| Compound | Space group | Theory | Result |
|---|---|---|---|
| Ti<sub>5</sub>VFe<sub>4</sub> | P4/mmm | r²SCAN | shortest Ti–Fe distance 2.55 Å; shortest Ti–V distance 2.70 Å |
| CaFeIrSi2 | I-4m2 | r²SCAN | shortest Fe–Si distance 2.37 Å; shortest Ir–Si distance 2.37 Å; shortest Ca–Si distance 3.10 Å |
| La<sub>2</sub>ZnSi<sub>3</sub> | P-6m2 | r²SCAN | shortest Si–Si distance 2.41 Å; shortest Zn–Si distance 2.41 Å; shortest La–Si distance 3.21 Å |
| Ba<sub>3</sub>Te<sub>2</sub>Br | C2/m | r2SCAN+rVV10 | shortest Ba–Te distance 3.42 Å; shortest Ba–Br distance 3.45 Å |
| Rb<sub>2</sub>LiCu<sub>3</sub>F<sub>12</sub> | R-3m | r²SCAN | shortest Cu–F distance 1.84 Å; shortest Li–F distance 2.01 Å; shortest Rb–F distance 2.92 Å |
| Sr<sub>2</sub>Rh<sub>2</sub>Cu | Immm | r²SCAN | shortest Rh–Cu distance 2.60 Å; shortest Rh–Rh distance 2.60 Å; shortest Sr–Rh distance 3.16 Å |
| C14H14N2O2S | P-1 | r2SCAN+rVV10 | shortest H–N distance 1.04 Å; shortest C–H distance 1.08 Å; shortest C–O distance 1.24 Å; shortest C–N distance 1.29 Å; shortest C–C distance 1.37 Å; shortest C–S distance 1.71 Å |
| Ag<sub>5</sub>(PO<sub>4</sub>)F<sub>2</sub> | Amm2 | r²SCAN | shortest P–O distance 1.55 Å; shortest Ag–O distance 2.19 Å; shortest Ag–F distance 2.33 Å |
| Ca<sub>2</sub>YbTaO<sub>6</sub> | Pc | r²SCAN | shortest Ta–O distance 1.97 Å; shortest Yb–O distance 2.17 Å; shortest Ca–O distance 2.24 Å |
| Cs<sub>2</sub>(N<sub>3</sub>)Cl | P4/mbm | r2SCAN+rVV10 | shortest N–N distance 1.18 Å; shortest Cs–N distance 3.18 Å; shortest Cs–Cl distance 3.61 Å |
| Ti<sub>2</sub>Co<sub>2</sub>Ni | Cmcm | r²SCAN | shortest Ti–Co distance 2.44 Å; shortest Ti–Ni distance 2.51 Å |
| PaPt<sub>5</sub> | F-43m | r²SCAN | shortest Pt–Pt distance 2.63 Å; shortest Pa–Pt distance 3.10 Å |
| C<sub>7</sub>H<sub>10</sub>Cl<sub>3</sub>NO<sub>4</sub> | P3<sub>1</sub> | r2SCAN+rVV10 | shortest H–O distance 1.01 Å; shortest H–N distance 1.03 Å; shortest C–H distance 1.09 Å; shortest C–O distance 1.22 Å; shortest C–C distance 1.52 Å; shortest C–Cl distance 1.78 Å |
| CrGe2 | Pnma | r²SCAN | shortest Cr–Ge distance 2.52 Å |
| CaRh<sub>6</sub>Ge<sub>4</sub> | P-6m2 | r²SCAN | shortest Rh–Ge distance 2.46 Å; shortest Ca–Ge distance 3.10 Å |
| LaNiPdAl<sub>5</sub> | Imm2 | r²SCAN | shortest Ni–Al distance 2.27 Å; shortest Pd–Al distance 2.39 Å; shortest La–Ni distance 3.22 Å |